Calculated properties

Formula & System & Method & Remark & XPS chemical shift of Hf 4f7/2 from the substrate component [eV] & ΔBE_final(Hf 4f7/2) vs. substrate peak [eV] \\
\hline
aminated monoclinic HfO2(001), with 3.8 bridging NH2 and 3.8 bridging OH per nm² & surface Hf atom (bonded to 5 O and N, and to O of the adsorbate; 1.2 Å below the adsorbate-free surface's top heavy atom) beside reacted CoCp(CO)2 (turned into C7H7CoNO2 (with NH2 from the slab, on Hf)), coverage 0.95 per nm² & r²SCAN ΔSCF on r²SCAN+rVV10 geometries & its lab check passed, but had no case like this; the surface is metastable, as it has a lower form; other products may be lower; less sure, as electrons probably drifted into a level that the hole pulls down; less sure for a transition metal in a compound & -0.14 & 0.09 \\